Calculated properties

PBE run on LaCrS₃ in Pnma finished: density = 4.84 g/cm³, energy above competing phases = -7 meV/atom, cohesive energy = 4.98 eV/atom [experimental value: LaCrS3 (monoclinic, P21/c): density 4.22 g/cm³ (single crystal, X-ray density)]
optB86b-vdW run on Cs₃TlPoS in P1̄ finished: density = 5.44 g/cm³
r2SCAN+rVV10 run on Tl₄Sb₂Te₅ in R3̄m finished: shear modulus = 17.6 GPa, Young's modulus = 43.8 GPa
r2SCAN+rVV10 run on TcO3F in P21/c finished: formation energy = -1.61 eV/atom
HSE06 run on Pb(BF₄)₂ in C2/m finished: formation energy = -2.90 eV/atom
r2SCANh run on NaLa₂TaO₆ in R3̄ finished: magnetic moment = 0.00 μB/atom
r2SCAN+U run on potassium cobalt fluoride in Pm3̄m finished: largest altermagnetic splitting = 0.06 eV, mean altermagnetic splitting = 0.010 eV, lead of the best altermagnetic order over the best other = 14.0 meV per magnetic atom
r2SCAN+U run on Fe₃TcO₆ in P1 finished: volume = 10.5 Å³/atom
r2SCAN run on SrGeP2 in I-4m2 finished: computed least direct gap = 0.43 eV
r2SCAN+rVV10 run on copper(II) hexafluorozirconate in I4/m finished: formation energy = -3.17 eV/atom
r2SCAN run on Os₄Be₂Si₃ in R3̄m finished: formation energy = -0.21 eV/atom
r2SCAN run on K₂LiAlAs₂ in Ibam finished: magnetic moment = 0.00 μB/atom
PBE run on ZrNi₂S in P6₃/mmc finished: volume = 13.9 Å³/atom
HSE06+D3 run on alpha-molybdenum trichloride in C2/m finished: computed least direct gap = 3.19 eV, density = 3.66 g/cm³ [experimental value: density 3.74 g/cm³ (α)]
HSE06 run on Cs₄Au₂(CN)Cl in Cm finished: computed least direct gap = 2.49 eV
r2SCAN+rVV10 run on Li₂GdGaSe₄ in I4̄2m finished: density = 5.35 g/cm³, energy above competing phases = 97 meV/atom, cohesive energy = 4.06 eV/atom